| crystal | space group | case | theory | remark | result |
|---|---|---|---|---|---|
| sphalerite-type GaN with Li and P occupying 4.17% and 4.17% of the cation sublattice, respectively | - | stress-free, one quasi-random Ga44Li2P2N48 cell | r²SCAN+rVV10 | - | effective coordination number of N 3.8; mean bond length of N 1.916 Å |
| tetragonal SrTiO3 | I4/mcm | Mo on Ti's site, charge 0, spin 1, about C4h symmetry, nucleus: Mo with 6 O at 1.96 to 2.02 Å, part of the defect and with the most spin | HSE06 | some of the distortion may be the host's own | net spin on the atom (in its Voronoi cell) 1.319 electrons; net s spin on the atom (in its PAW sphere) 0.005 electrons; net p spin on the atom (in its PAW sphere) -0.001 electrons; net d spin on the atom (in its PAW sphere) 1.236 electrons; net f spin on the atom (in its PAW sphere) 0.002 electrons |
| reaction MoH2(cyclo[CCHCHCHCH])(Cp)* → MoH2(Cp)* + cyclo[CCHCHCHCH]* on Mo/N-terminated β-Mo2N(001) | - | - | RPBE//rev-vdW-DF2 | an adsorbate's ring lies on the surface, and has nearly left its metal | activation barrier from the adsorbed reactant 0.09 eV |
| Si-H bond oxidation by CH3CO3H with HF in aqueous solution, SiH(GeH3)2-H cluster model of SiGe | - | 3 further explicit waters, etchant at 1 mol/L, its parts already together, one-step oxidation | PBE0-D3(BJ)/SMD//B3LYP-D4 | this method missed its lab check | Gibbs energy barrier at 25 °C (largest rise from the reactants or any minimum reached first) 118.3 kJ/mol; log10 of the Eyring rate per bond in s⁻¹ (25 °C, 1 mol/L of preassociated etchant) -7.9 |